Crystal; Space group; Case; Theory; Remark; Result
orthorhombic Ga₂GeAs₂; Imm2; -; r²SCAN+rVV10; -; volume 22.6 Å³/atom
TlCo2Te2; Cmmm; -; r2SCAN meta-GGA; -; "density 7.79 g/cm³; energy above competing phases 117 meV/atom; cohesive energy 3.28 eV/atom; states at Fermi level 0.07 per eV per atom"
tetragonal LaCoN₂; I4̄2d; double counting: following, bands: r2scan, kelvin: 600; r²SCAN+DMFT at 600 K, paramagnetic, with an assumed rate for phonons; with mostly assumed scattering; "resistivity at 600 K by DMFT 211 μΩ cm; Seebeck coefficient at 600 K by DMFT -15 μV/K"
tetragonal ZnBe₃Se₄; I4̄2m; -; DD-r²SCANH with spin-orbit coupling; -; calculated band gap 3.91 eV
BaV2Si4O12; C2/m; -; r²SCAN+U; -; bulk modulus 103 GPa
Cu3TiTa3O11; C2; temperature: 300; Boltzmann equation in r²SCAN+U; -; "mean lattice thermal conductivity in r2SCAN+U at 300 K 1.88 W/(m K); mean width of the phonons, as a share of their frequency, in r2SCAN+U at 300 K 3.8 %; share of the lattice thermal conductivity that is tunnelling between modes at 300 K by the Boltzmann equation in r2SCAN+U 40.84 %"
orthorhombic GaP₂; Cmc2₁; -; HSE06 hybrid DFT; -; calculated band gap 0.98 eV
triclinic BeB₂O₄; P1̄; -; r2SCAN meta-GGA; -; "share of the positive part of the expansion at 300 K that modes with a negative Grüneisen parameter cancel, by r2SCAN 4 %; mean linear thermal expansion at 300 K in the full quasi-harmonic approximation by r2SCAN 3.0 10⁻⁶/K"
LiO2; Cccm; -; r2SCAN meta-GGA; without LO-TO splitting; highest zone-center phonon frequency 1254 cm-1
orthorhombic BiMnGaO₅; Pbam; temperature: 300; Boltzmann equation in the hybrid HSE06; without scattering by spins; "mean lattice thermal conductivity at 300 K by the Boltzmann equation in HSE06 3.40 W/(m K); lattice thermal conductivity in its worst direction at 300 K by the Boltzmann equation in HSE06 3.18 W/(m K); ratio of the best direction's lattice thermal conductivity to the worst's at 300 K by the Boltzmann equation in HSE06 1.16"
tetragonal Cu₃BSe₄; I4̄2m; -; r2SCAN meta-GGA; -; "density 5.79 g/cm³; energy above competing phases -12 meV/atom; cohesive energy 3.72 eV/atom; states at Fermi level 0.58 per eV per atom"
ScAl3N4; Pmn21; -; r2SCAN meta-GGA; -; bulk modulus 191 GPa
orthorhombic NaGeB₃; Pnnm; temperature: 300; r2SCAN meta-GGA; -; lattice thermal conductivity along c at 300 K by the Boltzmann equation in r2SCAN 3.03 W/(m K)
monoclinic Rb₂K₃TlCd₂Ga₂Se₈; P2₁; -; r2SCAN meta-GGA; -; calculated least direct gap 2.69 eV
tetragonal LuScH₂O₂; P4̄m2; -; r2SCAN meta-GGA; -; formation energy -2.42 eV/atom
monoclinic KInGaAlS₄; C2/c; -; HSEsol; -; calculated band gap 2.35 eV